When V substituting for Zr (site 2 of 2) in HfZr3O8 (Pmm2) (1 in 12) is calculated with r²SCAN, the total spin moment per cell is 1 μB and the largest single-site spin moment (m_max) is 0.769 μB.